Computed values

r²SCAN0+D4 gives the (112̄0) face of ClFLi₂ (No. 156) (10.7 Å film) a CBM depth below vacuum of 0.88 eV.

DFT (LDA) gives the (001) face of GeO₄Si (No. 113) (11.2 Å film) a CBM depth below vacuum of 5.86 eV.